Computed values

## Sr(H2PO2)2 (C2/c)
r2SCAN+rVV10 results
elastic stiffness constant C11: 20.2 GPa
elastic stiffness constant C12: 13.1 GPa
elastic stiffness constant C13: 10.2 GPa
elastic stiffness constant C22: 69.7 GPa
elastic stiffness constant C23: 23.8 GPa
elastic stiffness constant C33: 68.0 GPa